Calculated properties

When ZnIn2SnO6 (R3, rhombohedral) is calculated with DFT-r2SCAN, the enthalpy of formation is -1.77 eV atom⁻¹.
When ilmenite-type MnGeO3 (start: HSE06) is calculated with DFT (HSE06), the energy gap Eg of the HSE06 starting point for one-shot GW is 3.64 eV.